Calculated properties

PtHgS2 [P3m1] by SCAN+rVV10 -> mean electron mass 0.33 m_e
HgHCl [P1, no. 1] by r2SCAN+D3(BJ) -> mean electron mass 0.64 m_e
CsKLi2O2 [Cm] by r2SCAN+D3(BJ) -> mean electron mass 0.49 m_e
BeZn3S2Se2 [Cmm2, no. 35] by r2SCAN -> mean electron mass 0.22 m_e